We ran r²SCAN+rVV10 on H2O adsorbed on α-quartz SiO2(10-10) with 7.6 vicinal silanols per nm² (coverage 0.76 per nm², intact) and found that its O-H(surf)···O hydrogen bond length (shortest, H···O) is 1.57 Å and its maximum adsorption-induced O–H bond length change is 0.018 Å.
We ran r²SCAN+rVV10 on Si(OMe)4 adsorbed on hydroxylated α-Al2O3(0001), with 15.3 bridging OH per nm² (molecular adsorption, coverage 0.73 nm⁻²) and found that its O-H(surf)···O hydrogen bond length (shortest, H···O) is 2.00 Å, its maximum adsorption-induced Si–O bond length change is 0.014 Å and its maximum adsorption-induced C–O bond length change is 0.011 Å.